First-principles data

clean tungsten (110) versus OH-terminated amorphous SiO2 (4.1 OH/nm²), initial uptake of (cyclopentadienyl)tris(dimethylamido)hafnium after the inhibitor butyl(dimethylamino)dimethylsilane (100 Pa; a full layer wherever it stays), precursor pressure at the surface 10 Pa / transition-state theory on rev-vdW-DF2//r2SCAN+rVV10 (no better than guessing on published processes) (remark: this method missed its lab check on sticking probabilities; first steps on ideal surfaces, not a film's selectivity; one patch of a glass that a learned potential made; the slab has a lower form; this approach missed its lab check on selectivity; uptake on SiO2 is rough; uptake on W(110) is rough) / lg of the substrate-to-substrate uptake rate ratio, W(110) divided by SiO2, T = 150 °C -6.0 / lg of the substrate-to-substrate uptake rate ratio, W(110) divided by SiO2, T = 250 °C -5.5 / lg of the substrate-to-substrate uptake rate ratio, W(110) divided by SiO2, T = 350 °C -5.1